Simulation summary

At the r2SCAN+rVV10 level, the reaction phenol → OPh* + H* (by O-H scission, opening one of the surface's Si-O bonds) on methyl-terminated amorphous SiO2 with residual OH (2.8 Si-CH3 and 1.4 OH per nm²), a model of SiOCH (slab cell with a surface area of 1.45 nm²) (remark: one patch of a glass that a learned potential made; the slab may have a lower form) shows a H-O distance at the transition state (a bond that the reaction forms) of 1.21 Å, a O-Si distance at the transition state (a bond that the reaction forms) of 1.83 Å, a O-H distance at the transition state (a bond that the reaction breaks) of 1.21 Å, a O-Si distance at the transition state (a bond that the reaction breaks) of 1.85 Å, a lower bound on the transition state's imaginary frequency of 970 cm-1 and a zero-point correction to the transition-state energy (relative to the separated reactants) of -0.08 eV.